Simulation summary

Calculations on HgZnSe<sub>2</sub> (space group P3m1) (-1.6% biaxial strain in the (10-10) plane) with MACE-MPA-0 (machine-learned potential) yield an energy relative to the unstrained structure of 3.248 meV/atom and an average of the two in-plane principal stresses (tension taken as positive) of -1.194 GPa.